When oxygen-vacancy–fluorine complex near the amorphous SiO2/amorphous InGaZnO4 interface (model no. 2) (a-SiO2 side of interface 1, d = 1.7 Å) is calculated with r²SCAN (remark: one site in one model; a nearby site is lower; a lower state of another sort isn't counted; includes a wider rearrangement of the stack; not checked against measurements), the binding energy (positive if bound) relative to a free F atom (charge +1 before and after) is 6.67 eV.

We ran HISS on V_O–F complex near the a-Al2O3/a-InGaZnO4 interface (a-Al2O3 side of interface 1, d = 5.1 Å) (remark: one site in one model; not checked against measurements) and found that its binding energy (positive if bound) relative to a free F atom (charge +1 before and after) is 7.38 eV.